Computed values

formula  symmetry  system  functional  result  experiment
LuScO3  P63cm  -  r²SCAN  volume 13 Å³/atom  -
wulfenite (lead molybdenum oxide)  -  -  DD-RSH-CAM with spin-orbit coupling  calculated excess of the least direct gap over the band gap by DD-RSH-CAM 0.15 eV  -
Cs₂Cd₃Te₄  Ibam, No. 72  -  r2SCAN+rVV10  density 5.42 g/cm³; energy above competing phases -35 meV/atom; cohesive energy 2.60 eV/atom  Cs2Cd3Te4 (phase not stated): density = 5.54 g/cm³
Hf₂NiP  P2₁/m, No. 11  -  r²SCAN  bulk modulus 176 GPa  -
Ag₂SiSe₃  Cmc2₁, No. 36  Sb replacing Se  r2SCAN+rVV10, against HSE06's band edges  defect's acceptor level, above the valence-band top 0.90 eV; defect's deepest level, from the nearer band edge 0.58 eV  -
(010) Tl₂BiTe₃ surface  Immm, No. 71  -  RPBE  work function 4.6 eV  -
CaNb₂O₄  Pbcm, No. 57  start: r²SCAN  G0W0 from r2SCAN  least direct gap by G0W0 from r2SCAN 2.38 eV; excess of the least direct gap over the band gap by G0W0 from r2SCAN 0.28 eV  -
Hf4N3  C2/m  -  r²SCAN  energy of formation -1.7 eV/atom  -